First-principles data

compound; space group; case; functional; remark; result
Si-C bond scission in Si(OH)F₂-CH₃ (low-k SiCOH cluster model) by aqueous F⁻ in the presence of NH₄⁺; -; associative mechanism, 3 additional explicit waters, preformed etchant complex at 1 mol/L; PBE0-D3(BJ)/SMD//B3LYP-D4; this method missed its lab check; "Gibbs free energy of the reactant complex relative to the separated reactants at 25 °C 10.7 kJ/mol; free energy of the Si–F bond-forming transition state TS1 relative to the isolated reactants at 25 °C 36.2 kJ/mol; Gibbs energy change from the separated reactants to the first intermediate (adduct) at 25 °C 16.0 kJ/mol; relative Gibbs energy of TS2 at 25 °C (forming Si–O bond, 2 H transfers, separated reactants = 0) 133.1 kJ/mol; Gibbs free energy of the second intermediate (adduct) relative to the separated reactants at 25 °C 121.2 kJ/mol; free energy of the third transition state (2 hydrogen transfers) relative to the isolated reactants at 25 °C 132.6 kJ/mol"
fluorinated m-ZrO₂(1̄11) with 18.0 F/nm²; -; "reaction Zr(Me2amd)2* + 2 F* → Zr vacancy + ZrF2(Me2amd)2(g) (Me2amd = N,N'-dimethylacetamidinate) at a top Zr atom (originally bonded to 6 F; already out on the surface, 6.4 Å from its lattice site), reconstructed surface, 1.33 nm² cell"; ωB97M-V//r²SCAN+rVV10; "not checked against measurements; includes a rearrangement of the surface; the last uptake includes an O atom's return to its site; the surface has many rebuilt forms, and lower ones may exist; the surface is metastable, as it has a lower form"; desorption energy (E_des) of the etch product 4.03 eV
Co(CO)4 adsorbed on Co/Si-terminated CoSi(100) precovered with 2.6 N(CH3)2 per nm²; -; 1.17 nm² cell; r²SCAN+rVV10//rev-vdW-DF2; "the same calculation in rev-vdW-DF2 missed its lab check on clean surfaces; the energy of spin polarization is rev-vdW-DF2's; an adsorbed state may be short-lived; it may split as it lands; the slab's lower magnetic state isn't used"; E_ads (negative if bound) -2.86 eV
surface reaction CH₃CH₂I_ads → C₂H₅_ads + I_ads on Ru(0001) with 4.9 × 10¹⁴ cm⁻² of preadsorbed I; -; periodic surface cell of 1.02 square nanometres; harmonic transition-state theory on RPBE//rev-vdW-DF2; "further bonds break past the saddle; the reactant is unbound in this method, so this means little"; "log10 kf(200 °C) in s⁻¹ 7.1; log10 kf(300 °C) in s⁻¹ 8.0; log10 kf(400 °C) in s⁻¹ 8.7"
gas-phase oxidative addition Rh(C₂H₄)₂(acac) + CH₃OH -> RhH(C₂H₄)₂(CH₃O)(acac) (acac = acetylacetonate); -; acac: acetylacetonate; ωB97M-V//ωB97X-D3(BJ); this method missed its lab check on transition metals' reaction enthalpies; "molar reaction enthalpy ΔrH at T = 298 K 92.3 kJ/mol; free enthalpy of reaction ΔrG at 100 °C and 1 bar 153.0 kJ/mol; free enthalpy of reaction ΔrG at 200 °C and 1 bar 169.4 kJ/mol; free enthalpy of reaction ΔrG at 300 °C and 1 bar 185.7 kJ/mol; free enthalpy of reaction ΔrG at 400 °C and 1 bar 201.9 kJ/mol"
Ga and Gd co-doped wurtzite AlN (4.17% and 4.17% of cation sites, respectively); -; σ = 0, Al₄₄Ga₂Gd₂N₄₈ SQS (one configuration), lowest path found for P reversal of 48 f.u., no constraint on the path; HSE06 on r²SCAN+rVV10 geometries; not checked against measurements; energy barrier for polarization reversal 83.3 meV per formula unit
normal spinel MgAl₂O₄; -; Sr_Al center; DFT-r2SCAN; -; Bader charge of the Sr atom in charge state -1 1.50 e
reaction NiCp(NO)* → Ni(NO)* + (Cp)* on Al/Ni-terminated NiAl(110) precovered with 12.8 Al per nm²; -; periodic surface cell of 0.94 square nanometres; harmonic transition-state theory on optB88-vdW//rev-vdW-DF2; "the same calculation in rev-vdW-DF2 missed its lab check on clean surfaces' barriers; the surface itself rearranges; may be too fast, as any rise to the separated fragments isn't counted"; "log10 kf(200 °C) in s⁻¹ 12.6; log10 kf(300 °C) in s⁻¹ 12.7; log10 kf(400 °C) in s⁻¹ 12.7; log10 of the reactive sticking coefficient at 300 °C 0.0"
free-standing (001) slab of polar orthorhombic (Pca21) ZrO₂ with 6 cation layers; -; polar axis ∥ c, per 1×2 cell of 53 Å²: 2 OH⁻ on the positive face, 2 H⁺ on the negative face, 2 Ga-for-Zr substitutions, 1 O vacancy, with Ga in the surface cation layer at the positive end of the polarization; r²SCAN+rVV10; "not checked against measurements; includes a lasting rearrangement of the host; sensitive to the arrangement of H; the k-mesh can miss a band edge"; "ionisation energy EI on the P+ side 6.55 eV; E_vac − E_VBM at the negative polar surface 5.93 eV; depth of the conduction band minimum below the vacuum level of the positive polar face 2.51 eV; electron affinity (EA) on the face with negative polarisation charge 1.89 eV; computed electronic band gap (counting any surface states) 4.04 eV"
α-quartz GeO₂; P3₁21; Al_Ge–N_O center, charge 0, spin 1, about C1 symmetry, nucleus: N with 1 Ge at 1.88 Å and 1 Al at 1.97 Å, part of the defect and with the most spin; DD-PBE0 on HSE06 geometries; -; "¹⁴N isotropic hyperfine coupling constant 26.7 MHz; axial part b of the ¹⁴N hyperfine interaction (A∥ = a_iso + 2b) -22.4 MHz; e²Qq/h (¹⁴N) -4.37 MHz; N↑ − N↓ in the atom's Voronoi cell 1.862 electrons"
GaN (gallium nitride); -; Ca_Ga–Hᵢ center, charge +1, spin 1/2, about C1 symmetry, nucleus: Ca with 4 N at 2.20 to 2.28 Å, part of the defect, 2.28 Å from the atom with the most spin; PBEsol on HSE06 geometries; the isotropic part lacks core polarization; "isotropic hyperfine coupling constant a_iso of ⁴³Ca -0.41 MHz; anisotropic ⁴³Ca hyperfine constant b (A∥ = a + 2b) -2.76 MHz"
SiCl₃OCH₃ + CH₃OH → SiCl₂(OCH₃)₂ + HCl (gas-phase protonolysis); -; -; PBE0-D3(BJ)//ωB97X-D3(BJ); -; molar reaction enthalpy ΔrH at T = 298 K -21.7 kJ/mol
acid hydrolysis of the Si–N bond in the silicon nitride cluster model Si(NH₂)₃-NH₂ by H₃O⁺ in aqueous solution; -; microsolvated by 4 extra waters, 1 mol/L etchant, associative route; ωB97M-V/SMD//B3LYP-D4; "this method missed its lab check; ωB97M-V's Si-N barriers are far below those from measured etch rates"; "effective activation Gibbs energy at 25 °C (maximum rise above the lowest preceding minimum, reactants included) 37.9 kJ/mol; log10 of the per-bond transition state theory rate in s⁻¹ at 25 °C in 1 M etchant 6.2"
BCl₃ adsorbed on the graphite(0001) surface; -; adsorbed as the whole molecule, 0.77 per square nanometre; r²SCAN+rVV10; -; "total Bader charge summed over the adsorbate atoms, net of nuclear charge -0.01 e; change in surface work function due to the adsorbate 0.05 eV"
Rh(CH₂CHCH₂)₂* + O* → Rh(CH₂CHCH₂)* + CH₂CH(CH₂)O* on Rh(100); -; -; harmonic transition-state theory on optB88-vdW//rev-vdW-DF2; "the same calculation in rev-vdW-DF2 missed its lab check on barriers; only an estimate, as no saddle converged"; "log₁₀(k1/s⁻¹), forward step, per site with θ = 1 for each adsorbed reactant, T = 200 °C 0.6; log₁₀(k1/s⁻¹), forward step, per site with θ = 1 for each adsorbed reactant, T = 300 °C 2.6; log₁₀(k1/s⁻¹), forward step, per site with θ = 1 for each adsorbed reactant, T = 400 °C 4.0; log10 of the reverse rate constant in s⁻¹ at 300 °C, per site at unit coverages 8.3"
aqueous oxidation of the Ge-Ge bond of Ge(OGeH3)2(GeH3)-GeH3 (a cluster model of germanium under its native oxide) by peracetic acid; -; microsolvated by 3 additional H2O, c(etchant) = 1 mol/L, oxidation in multiple steps; ωB97M-V/SMD//B3LYP-D4; "this method missed its lab check; probably too high, as this functional overestimates saddles with a long O-O bond"; TS2 Gibbs energy relative to the reactant asymptote, 2 Ge-O bonds forming, Ge-Ge breaking and O-O breaking, 25 °C 97.4 kJ/mol